{"formula": "Fe on Ga's site with added H near the interface of Al2O3 on GaN(0001)", "case": "3.4 Å into the GaN from interface 1, the Ga face, (0001), of GaN against Al2O3", "xc": "DFT-r2SCAN", "remark": "one site in one model; not checked against measurements", "H trapping energy relative to the H interstitial 5.1 Å into GaN (positive = bound), EF at the gap center of GaN [eV]": 0.39, "Eb (positive = bound) vs. H_i at 5.1 Å depth in GaN, EF = E_CBM of GaN [eV]": 1.35}